First-principles data

When NbSn2S6 [R-3] is calculated with PBEsol+DMFT, the largest paramagnetic-state d-shell local moment at long times is 0.207 μB, the instantaneous d-shell moment (maximum over sites) is 1.660 μB and the quasiparticle mass renormalisation is 1.126.
We ran MACE-MPA-0 (machine-learned potential) on cubic LaYInGa [F-43m] and found that its incompressibility is 54 GPa.
When Cd4Hg2S3Te3 [Cm] is calculated with GGA-PBEsol, the atomic volume is 29.4 A^3/atom.
We ran OFR2 on Ni$_\text{Ga}^{0}$ in trigonal LaNi$_3$GaB [P-31m] (36-atom supercell, referenced to the pure elements) (remark: doubtful: it includes the strain energy of another functional's geometry) and found that its energy of formation is 0.25 eV.
When the (110) surface of SrPtIn4 [Cmcm] (4.4 Å film) is calculated with r²SCAN, the density of states within about 0.2 eV of the Fermi energy is 0.644 states/eV per atom.
When the (110) surface of orthorhombic MgCd$_2$Te$_3$ [Cmc2$_1$] (thickness t = 9.0 Å) is calculated with GAM (remark: doubtful: it includes the strain energy of another functional's geometry), the E$_{surf}$ is 0.20 J/m2.
We ran r²SCAN on orthorhombic Y$_2$NiPdAs$_2$ [Pmc2$_1$] (remark: doubtful: the cell and its end members may not have kept one structure) and found that its E$_{mix}$ (ref. YPdAs and YNiAs, both Pnma) is 16.34 meV atom⁻¹.
When the (001) surface of tetragonal Hf$_8$Al [I4/mmm] (thickness t = 6.4 Å) is calculated with MS-PBEl, the electron work function is 3.71 eV.
When V$_\text{N}^{0}$ (next to 2 Hf and 4 Sc) in monoclinic MgSc$_6$HfN$_8$ [C2/m] (48-atom supercell, referenced to the pure elements) is calculated with rMS-RPBEl (remark: doubtful: it includes the strain energy of another functional's geometry), the energy of formation is 3.41 eV.
When tetragonal Cs$_2$CuMnCl$_6$ [I4/mmm] is calculated with HSE (remark: doubtful), the highest spin moment of any atom is 4.477 μB.
We ran PBEsol+D3 on the (110) surface of tetragonal beryllium dihydride [I-42d] (thickness t = 5.6 Å) and found that its ionization energy is 7.21 eV.
When Bi$_\text{Te}$ (next to 4 Ag and 2 Sb) in monoclinic Ag$_3$SbTe$_4$ [C2/m] (substitution level 1/12) is calculated with SCAN+rVV10, the density of states within about 0.4 eV of the Fermi energy is 0.422 states/eV per atom.
We ran SevenNet-0 (machine-learned potential) on CaHOF [Pmn21] and found that its atomic volume is 12.6 A^3/atom.
We ran HSE12 on the (100) surface of EuZnSbF [P4/nmm] (8.5 Å film) and found that its highest spin moment of any atom is 6.870 μB.
When monoclinic Ta$_3$W$_3$S$_6$SbTe$_5$ [Cm] (two solute atoms far from each other) is calculated with rVV10 (remark: doubtful: the cells may differ in a second way, such as a distortion that only some of them made, so their differences needn't come from the stated change), the pair interaction energy (negative = attractive) is -0.035 eV.
When PdNi5 [P-6m2] is calculated with GGA-PBEsol (remark: without LO-TO splitting), the highest phonon wavenumber at q = 0 (without LO–TO splitting) is 297 cm-1.